Calculated properties

| Crystal | Symmetry | Case | Theory | Remark | Result |
|---|---|---|---|---|---|
| zinc-blende GaAs | - | substitutional nitrogen impurity at the arsenic site paired with a vacant gallium site, charge -2, spin 1/2, about C1 symmetry, nucleus: As with 4 Ga at 2.45 to 2.50 Å, 4.16 Å from the atom with the most spin | DFT-HSE06 | - | eQV_zz/h at the ⁷⁵As nucleus 14.5 MHz; nuclear quadrupole coupling asymmetry η 0.65; Voronoi atomic spin population ρ 0.042 electrons; s contribution to the site's PAW-sphere spin magnetisation 0.001 electrons; p-orbital spin population in the atom's PAW sphere 0.024 electrons |
| α-quartz SiO2 | No. 154 | substitutional arsenic impurity at the silicon site paired with a substitutional arsenic impurity at the silicon site, charge +1, spin 1/2, about C1 symmetry, nucleus: As with 4 O at 1.68 Å, part of the defect, 3.15 Å from the atom with the most spin | DFT-HSE06 | this charge is never the stable one | eQV_zz/h at the ⁷⁵As nucleus -33.9 MHz; nuclear quadrupole coupling asymmetry η 0.24; Voronoi atomic spin population ρ 0.002 electrons; s contribution to the site's PAW-sphere spin magnetisation -0.001 electrons; p-orbital spin population in the atom's PAW sphere -0.002 electrons; integrated d spin density inside the atomic PAW sphere 0.002 electrons |